Simulation summary

Within rev-vdW-DF2, (CH3)2NNH2* → CH3N(CH2)NH2* + H* on Mo(110) precovered with 10.7 F/nm² (cell cross-section 1.12 nm^2) (remark: this method missed its lab check on clean surfaces' barriers; the layer rearranges into a higher form than its reference, and a lower one may exist; the layer has a lower arrangement that the search missed; the barrier may be too high, as the path starts above the reactants' lowest state) is found to have an energy barrier for the surface reaction from the adsorbed initial state of 0.77 eV.